Computed values

Formula	Symmetry	Case	Functional	Remark	Result
amorphous SiO₂ with 4.1 OH/nm²	-	WCl5 adsorbed on a full inhibitor layer of acetic acid (bound by AcOH + OH* → C2H3O2* + H2O; 3.4 per nm²), less one molecule per cell,, lateral cell area: 1.45 nm²	transition-state theory on optB88-vdW//r2SCAN+rVV10	not checked against measurements; one patch of a glass that a learned potential made; the slab has a lower form; with estimated vibrations	Arrhenius activation energy of molecular desorption (400 °C) 1.28 eV; log10 of the rate constant of molecular desorption in s⁻¹ (250 °C) 5.5; log10 of the rate constant of molecular desorption in s⁻¹ (400 °C) 8.3; log10 of the rate constant of molecular desorption in s⁻¹ (550 °C) 10.0
SiHBr₃* → SiBr₃* + H* on the Si-terminated tetragonal WSi₂(112) surface	-	-	rev-vdW-DF2	this method missed its lab check	activation barrier from the adsorbed reactant 0.37 eV; energy of the transition state relative to the gas-phase reactant -0.14 eV
reaction RhOI(g) + e⁻ → RhI⁻(g) + O(g)	-	-	ωB97M-V//ωB97X-D3(BJ)	not checked against measurements; unsure, as CCSD(T) disagrees	thermochemical threshold energy at 0 K 1.75 eV
pre-reaction complex for the gas-phase abstraction reaction Al(C₂H₅)₃ + CH₃ → Al(C₂H₄)(C₂H₅)₂ + CH₄	-	doublet spin state	PBE0-D3(BJ)//ωB97X-D3(BJ)	not checked against measurements	enthalpy at 298 K relative to the separated reactants -68.4 kJ/mol
CHNH₂* → CNH₂* + H* step on ruthenium/silicon-terminated CsCl-type RuSi(110)	-	-	RPBE//rev-vdW-DF2	-	activation barrier from the adsorbed reactant 0.81 eV
bixbyite indium oxide	-	Mo_In defect, 24d Wyckoff site with 6 oxygen neighbors, average site–O distance 2.19 Å	hybrid DFT (HSE06)	a lower state may be missing	zero phonon line (hole capture at charge +2) 1.61 eV; relaxation energy (hole capture at charge +2) 0.94 eV; mean phonon energy (hole capture at charge +2) 72 meV; lower bound on the Huang Rhys factor (hole capture at charge +2) 13.0; classical barrier to nonradiative capture (hole capture at charge +2) 0.12 eV; emission peak if radiative (hole capture at charge +2) 0.67 eV
loss of one H atom from adsorbed CH₃N(CH)CH₂ to the Mo(110) surface, leaving CH₃N(C)CH₂* and H*	-	-	harmonic transition-state theory on r2SCAN+rVV10//rev-vdW-DF2	the same calculation in rev-vdW-DF2 missed its lab check on barriers	log10 of the forward rate constant in s⁻¹ (200 °C) 8.1; log10 of the forward rate constant in s⁻¹ (300 °C) 9.0; log10 of the forward rate constant in s⁻¹ (400 °C) 9.6; log10 of the backward rate constant in s⁻¹ (300 °C, per site at unit coverages) 4.8
ZrF₄ in amorphous form	-	reaction Zr* + 4 F* + Hacac(g) → Zr vacancy + ZrF3(acac)(g) + HF(g) at a top Zr atom (originally bonded to 6 F), lateral cell area of 1.39 nm²	rev-vdW-DF2//r2SCAN+rVV10	r2SCAN+rVV10 missed its lab check on which materials etch; one site of one small amorphous model	overall reaction energy per atom removed 2.27 eV
H/Si(100), coverage 8.5 H nm⁻², adsorbed on the clean p(2×2) buckled-dimer reconstruction	-	removal of one surface atom as SiH2(g), lateral cell area of 1.18 nm²	r2SCAN+rVV10	not checked against measurements; a rebuilt layer, which a real surface needn't reach; an upper bound	removal energy (at the easiest site found, with any ligands taken from the surface) 4.85 eV
structurally rearranged, initially clean (001) face of monoclinic HfO₂ that has adsorbed 0.9 HBr molecules per square nanometer	-	lateral cell area of 1.05 nm²	r2SCAN+rVV10	from a provisional projection	mean ICOHP of the intact back bonds to Hf before the modification (surface O bonded to 1 H of the added atoms) -6.89 eV; mean ICOHP of the intact back bonds to Hf after the modification (surface O bonded to 1 H of the added atoms) -4.33 eV
CsCl-type IrAl(110) roughened by a two-layer-high mound of about one monolayer of its own atoms	-	surface unit cell of area 101 Å²	LAK + Boltzmann transport	the same calculation in r2SCAN missed its lab check on pure metals; a wider cell would probably scatter more	diffuseness 1 - p of electron scattering (share of drift momentum lost, 0 if specular) 0.411; added resistivity times thickness per surface of a thick film (averaged over current directions) 20.08 μΩ cm nm; added resistivity times thickness per surface of a thick film (current along [001]) 12.11 μΩ cm nm; added resistivity times thickness per surface of a thick film (current along [1-10]) 28.30 μΩ cm nm
the coincidence interface of tetragonal MoSi2(110) with bcc Ta(110)	-	matched at 3:7 surface cells, rotated by 24.7°, Ta strained by 1.4% and -3.1%	DFT (r2SCAN)	an idealized interface	shortest Mo-Ta distance across the interface 2.72 Å; shortest Si-Ta distance across the interface 2.63 Å
gas-phase dissociation Zr(NMe2)2(OH)2 → Zr(NMe2)2(OH) + OH	-	-	r2SCAN-D4//ωB97X-D3(BJ)	not checked against measurements	bond dissociation energy at 0 K 5.24 eV
reaction SiFBr₂I(g) + e⁻ → SiFBr₂⁺(g) + I⁻(g) + e⁻	-	-	ωB97M-V//ωB97X-D3(BJ)	not checked against measurements	thermochemical threshold energy at 0 K 7.99 eV
tetragonal (P42/nmc) HfO2 with Y on 6.25% of the cation sites, Si on 3.12% of the cation sites and compensating vacancies on 1.56% of the O sites	-	stress-free, one quasi-random Hf29Y2SiO63 cell	DFT (LDA)	not checked against measurements	mean optical permittivity 5.09
the reaction Al(N(CH3)2)2* → Al(N(CH3)2)* + N(CH3)2* on Al/Sc-terminated Al3Sc(111)	-	-	harmonic transition-state theory on optB88-vdW//rev-vdW-DF2	the same calculation in rev-vdW-DF2 missed its lab check on barriers	log10 of the forward rate constant in s⁻¹ (200 °C) 6.2; log10 of the forward rate constant in s⁻¹ (300 °C) 7.5; log10 of the forward rate constant in s⁻¹ (400 °C) 8.5; log10 of the backward rate constant in s⁻¹ (300 °C, per site at unit coverages) 10.5
gas-phase reaction Bi(NHtBu)3 → Bi(NHtBu)2 + NHtBu	-	-	a collision-limit estimate on PBE0-D3(BJ)	not checked against measurements	log10 of an upper bound on the high-pressure rate constant in s⁻¹ (200 °C) -2.6; log10 of an upper bound on the high-pressure rate constant in s⁻¹ (300 °C) 1.5; log10 of an upper bound on the high-pressure rate constant in s⁻¹ (400 °C) 4.4
HF* on hexagonal La₂O₃(0001) hydroxylated to 10.0 OH per nm²	-	associative (non-dissociative) adsorption at 0.83 nm⁻²	HSE06-D3//r2SCAN+rVV10	not checked against measurements; one of several forms of this termination; the surface is metastable, as it has a lower form; at best metastable, as a reacted form is lower in r2SCAN+rVV10	adsorption energy (negative if bound) -1.05 eV
clean ruthenium (0001) surface	-	(tert-butylimido)tris(dimethylamido)tantalum adsorbed on a full inhibitor layer of aniline (bound by aniline → C6H6N* + ½ H2; 1.9 per nm²), less one molecule per cell,, lateral cell area: 1.57 nm²	rev-vdW-DF2//r2SCAN+rVV10	not checked against measurements	molecular adsorption energy (negative if bound) -2.26 eV
the gas-phase oxidative addition Ni(CO)3 + H2 → NiH2(CO)3	-	-	r2SCAN-D4//ωB97X-D3(BJ)	the same calculation in ωB97M-V missed its lab check on transition metals' reaction enthalpies; a species has a lower, rearranged form; the path may end in a higher isomer of the product	reaction enthalpy at 298 K 45.4 kJ/mol
IGZO	P2/m	Bᵢ migration, with its cations ordered, path: the lowest for long-range travel along one line, charge +3	DFT (r2SCAN)	a rival form or path lies close; not checked against measurements	lowest principal value of the saddle's elastic dipole less the ground state's orientation average (positive if it expands the crystal) -1.1 eV; middle principal value of the saddle's elastic dipole less the ground state's orientation average (positive if it expands the crystal) 3.5 eV; highest principal value of the saddle's elastic dipole less the ground state's orientation average (positive if it expands the crystal) 5.5 eV
gaseous WCl5(SMe)⁻	-	doublet, anion of: pentachloro(methanethiolato)tungsten	ωB97X-D3(BJ)	-	highest Hirshfeld spin population on one Cl atom 0.06; Hirshfeld spin population on the methanethiolato ligand 0.01
bare TiN(100)	-	reaction triazole → C2H2N3* + H* (by N-H scission, with the H going to the surface's N; triazole = 1,2,4-triazole), 1.16 nm² cell	RPBE//r2SCAN+rVV10	not checked against measurements	reaction energy (from the separated reactants to the adsorbed products, with the surface annealed) -0.30 eV
antipolar orthorhombic (Pbca) HfO2 with Sn on 18.8% of the cation sites	-	stress-free, one quasi-random Hf26Sn6O64 cell	HSE06 on r2SCAN+rVV10 geometries	not checked against measurements	theoretical band gap (counting any defect levels) 5.14 eV